First-principles data

ordered InGaTe₁.₅Se₁.₅ (space group Cm) / r²SCAN+D3(BJ) / directional harmonic mean hole mass ⟨1/m_h*⟩⁻¹: 0.448 m_e / frequency of the highest optical mode at Γ in the computed cell: 252.6 cm^-1 / E_mix (ref. InGaSe₃ and InGaTe₃, both Cmc21): 28.77 meV per atom
Br₆HfMn (space group R3̄), on the lattice of MnPtBr6 / HISS / calculated band gap E_g: 4.1 eV
K3Au2Br (space group P4/mmm) / DFT-HSE06 (remark: doubtful: it includes the strain energy of another functional's geometry) / ΔE_f: -0.8 eV/atom
S₂Se₄Zr₃ (space group P3̄m1), -2% biaxial strain in the (0001) plane / GFN1-xTB (tight binding) (remark: doubtful: it relaxed to a cell whose proportions differ from the given one's by over 8%) / strain energy per atom: 6.038 meV per atom / mean in-plane stress (negative in compression): -2.127 GPa
Br₆GaIn₂Na (space group R3̄) / DD-PBE0 / calculated direct band gap: 3.336 eV
NaIrS2 (space group R3m) / DFT-PBEsol / ΔE_f: -0.7 eV/atom
GaNaO₈Se₂ (space group C2/m) / DFT-PBEsol / isotropic aggregate V_S: 2.629 km s⁻¹ / θ_D from the mean sound velocity: 365.4 K
CsRb2Br3 (space group P-3m1) / N12 (remark: without LO-TO splitting) / top zone-centre optical mode: 110 cm^-1
Ge₄Ir₃Pt (space group P4/mmm) / DFT-HSE06 / calculated band gap E_g: 0.0 eV
Ta3VC4 (space group Pm-3m) / BEEF-vdW / bulk modulus B: 314 GPa
H₂SSeSr (space group P3m1) / AFQMC / atomization energy per atom: 3.399 eV/atom
VWN (space group Imma) / DFT-r2SCAN / ΔE_f: -0.6 eV/atom
Ag₂BiGaS₄ (space group I4̄) / EV93 / ⟨ε_∞⟩: 6.838 / zero-frequency electronic refractive index (directional average): 2.615
CuHfNiPt (space group Pmmm) / PBEsol+DMFT / largest long-lived d-shell local moment in the paramagnetic state: 0.068 μB / max. d-shell μ_inst: 1.024 μB / quasiparticle mass enhancement 1/Z: 1.083
Pt₂SSe₅Ti (space group P3m1) / vdW-DF3-opt1 / ΔE_f: -0.6 eV/atom
Au₂BiCs₄Sb (space group Amm2) / DFT-PBEsol / directional harmonic mean hole mass ⟨1/m_h*⟩⁻¹: 1.085 m_e / G_H: 4.64 GPa / Young's modulus (Voigt–Reuss–Hill average): 12.48 GPa / isotropic Poisson ratio (VRH): 0.345 / isotropic aggregate V_P: 1.760 km s⁻¹
MoRu2Cu (space group I4/mmm) / MACE-MPA-0 (machine-learned potential) / bulk modulus B: 255 GPa
LiNbO3 (space group P4mm) / DFT-r2SCAN / calculated band gap E_g: 2.4 eV; vs experimental value: LiNbO3 (R3c): optical gap 3.8 eV (optical absorption)
D022 NbAl3 (space group I4/mmm) / PBEsol+DMFT / largest long-lived d-shell local moment in the paramagnetic state: 0.051 μB / max. d-shell μ_inst: 1.700 μB / quasiparticle mass enhancement 1/Z: 1.087
AlGa₂P₃ (space group I4̄m2), +1.5% biaxial strain in the (001) plane, other dimensions held / WC / strain energy per atom: 5.503 meV per atom / mean in-plane stress (negative in compression): 2.773 GPa
GaLiSSe (space group I2₁2₁2₁), -3% biaxial strain in the (010) plane / SevenNet-0 (machine-learned potential) / lowest ω_opt(Γ) (< 0 if imaginary): 81.38 cm^-1
La3Se2SF3 (space group R32) / DFT-r2SCAN / total (electronic + ionic) dielectric constant: 18
Rb2NaMgF6 (space group Fm-3m) / DFT-PBEsol / lowest ω_opt(Γ) (< 0 if imaginary): 73.98 cm^-1
Ta5Nb3Pt4 (space group I4mm) / DFT-r2SCAN / atomic volume: 17 Å³/atom
IrAlO4 (space group Cmmm) / DFT-r2SCAN / mean density of states in a window of roughly ±0.2 eV centred on E_F: 0.390 states/eV per atom / Drude ħω_p (rms average over x, y and z): 2.177 eV / ρ × λ (directional average): 25.22 10⁻¹⁶ Ω m²
ordered In₀.₅AlGa₀.₅NSb (space group Pm) / r²SCAN+D3(BJ)+SOC / mean density of states in a window of roughly ±0.2 eV centred on E_F: 0.140 states/eV per atom
Cu₃Se₂ (space group R32) / DFT-HSE06 / mean density of states in a window of roughly ±0.4 eV centred on E_F: 0.453 states/eV per atom / frequency of the highest optical mode at Γ in the computed cell: 205.2 cm^-1
Al₅AsInSb₅ (space group P3m1), at 1.5 GPa / DFT-PBEsol / calculated band gap E_g: 0.6 eV
GePb₅Te₆ (space group C2/m) / PET-MAD-S 1.6 (machine-learned potential) / atomic volume: 34 Å³/atom
ordered In₀.₅Al₀.₅BP₂ (space group Pmm2), at 7.5 GPa / GW (G0W0 from HSE06) / calculated band gap E_g: 0.9 eV
GeTi (space group P4/mmm) / DFT-HSE06 / atomic volume: 16 Å³/atom
AuCuDy₂ (space group Fm3̄m) / DFT-PBEsol / ρ_calc: 11.37 g/cc / mean nearest-neighbor separation: 3.028 angstrom / cell length a: 6.993 angstrom / average distance from the Dy site to its 8 nearest neighbors: 3.028 angstrom